First-principles data

Pd6HgZn (P4/mmm) by r2SCAN -> mass per unit volume 12.24 g/cm^3, energy above the convex hull of competing phases 13 meV/atom, cohesive energy (E_coh) 3.57 eV atom⁻¹, electronic DOS g(EF) 0.73 per eV per atom
EuAuGe (Imm2) by PBE -> mass per unit volume 10.30 g/cm^3, energy above the convex hull of competing phases -30 meV/atom, cohesive energy (E_coh) 3.67 eV atom⁻¹, electronic DOS g(EF) 0.63 per eV per atom
orthorhombic lanthanum manganite by r2SCAN -> mass per unit volume 6.68 g/cm^3, energy above the convex hull of competing phases -31 meV/atom, cohesive energy (E_coh) 6.15 eV atom⁻¹, electronic DOS g(EF) 0.10 per eV per atom; vs expt.: density 6.84 g/cm³, cohesive energy 6.084 eV per atom (perovskite)
TlCuO (I-4m2) by r2SCAN+rVV10 -> mass per unit volume 8.63 g/cm^3, energy above the convex hull of competing phases 30 meV/atom, cohesive energy (E_coh) 3.69 eV atom⁻¹
Pd6Sn2Si (P-62m) by r2SCAN -> mass per unit volume 10.37 g/cm^3, energy above the convex hull of competing phases -29 meV/atom, cohesive energy (E_coh) 4.59 eV atom⁻¹, electronic DOS g(EF) 0.20 per eV per atom
Al2SnO4 (Ama2) by r2SCAN+rVV10 -> mass per unit volume 4.06 g/cm^3, energy above the convex hull of competing phases 108 meV/atom, cohesive energy (E_coh) 5.91 eV atom⁻¹
SrMnCl6 (R3) by r2SCAN+U -> mass per unit volume 2.80 g/cm^3
manganese dioxide (Fddd) by r2SCAN -> mass per unit volume 4.65 g/cm^3, cohesive energy (E_coh) 4.89 eV atom⁻¹; vs expt.: MnO2 (phase not stated): cohesive energy 4.5 eV per atom; MnO2 (pyrolusite (beta, rutile type), P42/mnm): density 5 g/cm³ (approximate value)
LiBiO2 (Cc) by r2SCAN+rVV10 -> mass per unit volume 7.39 g/cm^3, cohesive energy (E_coh) 4.01 eV atom⁻¹
FeRh2 (I4/mmm) by r2SCAN -> mass per unit volume 10.52 g/cm^3, cohesive energy (E_coh) 5.27 eV atom⁻¹, electronic DOS g(EF) 0.561 per eV per atom
Ta3SiB5 (Cmcm) by PBE -> mass per unit volume 11.46 g/cm^3, cohesive energy (E_coh) 7.30 eV atom⁻¹, electronic DOS g(EF) 0.27 per eV per atom
HfCoP (F-43m) by r2SCAN -> mass per unit volume 9.95 g/cm^3, cohesive energy (E_coh) 5.76 eV atom⁻¹
BaSrRu2O6 (P4/mmm) by r2SCAN -> mass per unit volume 6.91 g/cm^3, energy above the convex hull of competing phases 26 meV/atom, cohesive energy (E_coh) 5.37 eV atom⁻¹, electronic DOS g(EF) 0.25 per eV per atom
barytocalcite barium calcium carbonate by r2SCAN -> mass per unit volume 3.70 g/cm^3, energy above the convex hull of competing phases -3 meV/atom, cohesive energy (E_coh) 6.08 eV atom⁻¹; vs expt.: density 3.72 g/cm³ (barytocalcite, X-ray density, X-ray cell)
Li2AgSb (F-43m) by r2SCAN+rVV10 -> mass per unit volume 5.67 g/cm^3, energy above the convex hull of competing phases 2 meV/atom, cohesive energy (E_coh) 2.79 eV atom⁻¹
K2CuP2O7 (P-421m) by r2SCAN+rVV10 -> mass per unit volume 2.99 g/cm^3, energy above the convex hull of competing phases -2 meV/atom, cohesive energy (E_coh) 4.98 eV atom⁻¹
VMnB4 (P6/mmm) by r2SCAN -> mass per unit volume 5.20 g/cm^3, energy above the convex hull of competing phases 57 meV/atom, cohesive energy (E_coh) 5.96 eV atom⁻¹, electronic DOS g(EF) 0.35 per eV per atom
WRe2B6 (Cmcm) by r2SCAN -> mass per unit volume 12.44 g/cm^3, energy above the convex hull of competing phases 7 meV/atom, cohesive energy (E_coh) 7.11 eV atom⁻¹, electronic DOS g(EF) 0.24 per eV per atom
LaGa2Ge2 (I4/mmm) by PBE -> mass per unit volume 6.40 g/cm^3, energy above the convex hull of competing phases 111 meV/atom, cohesive energy (E_coh) 3.74 eV atom⁻¹, electronic DOS g(EF) 0.54 per eV per atom
Ta2CN2 (P-3m1) by r2SCAN+rVV10 -> mass per unit volume 10.74 g/cm^3, energy above the convex hull of competing phases 338 meV/atom, cohesive energy (E_coh) 7.60 eV atom⁻¹
ScZrGe2 (Pmmn) by r2SCAN -> mass per unit volume 6.18 g/cm^3, cohesive energy (E_coh) 5.25 eV atom⁻¹, electronic DOS g(EF) 0.359 per eV per atom
LaBr2 (I4/mmm) by PBE -> mass per unit volume 4.79 g/cm^3, energy above the convex hull of competing phases 9 meV/atom, cohesive energy (E_coh) 4.14 eV atom⁻¹, electronic DOS g(EF) 0.36 per eV per atom
CsLi2AsS4 (I-42m) by r2SCAN -> mass per unit volume 2.86 g/cm^3, energy above the convex hull of competing phases 49 meV/atom, cohesive energy (E_coh) 3.27 eV atom⁻¹
Co3TiO5 (C2/m) by r2SCAN+U -> mass per unit volume 5.31 g/cm^3, energy above the convex hull of competing phases 44 meV/atom
Cu2CoI4 (I-42m) by r2SCAN+U+rVV10 -> mass per unit volume 5.46 g/cm^3, energy above the convex hull of competing phases 6 meV/atom
Mn2FeO4 (I41/amd) by r2SCAN+U -> mass per unit volume 4.96 g/cm^3, energy above the convex hull of competing phases 39 meV/atom, electronic DOS g(EF) 0.52 per eV per atom
UFe2SiC (Cmcm) by r2SCAN -> mass per unit volume 9.46 g/cm^3, energy above the convex hull of competing phases 8 meV/atom, cohesive energy (E_coh) 5.71 eV atom⁻¹, electronic DOS g(EF) 0.70 per eV per atom
WXeOF6 (P1) by r2SCAN+D4 -> mass per unit volume 4.61 g/cm^3, energy above the convex hull of competing phases 197 meV/atom
AgBiFe2O5 (P4/mmm) by r2SCAN+rVV10 -> mass per unit volume 7.50 g/cm^3, cohesive energy (E_coh) 4.59 eV atom⁻¹
NaCaFeF6 (P312) by r2SCAN+U -> mass per unit volume 3.17 g/cm^3
ThMn2B2 (Fddd) by r2SCAN -> mass per unit volume 8.60 g/cm^3, cohesive energy (E_coh) 5.18 eV atom⁻¹, electronic DOS g(EF) 0.526 per eV per atom
geikielite (magnesium metatitanate) by r2SCAN -> mass per unit volume 3.90 g/cm^3, energy above the convex hull of competing phases -20 meV/atom, cohesive energy (E_coh) 6.22 eV atom⁻¹; vs expt.: density 3.91 g/cm³ (single crystal, synthetic crystals, specific gravity)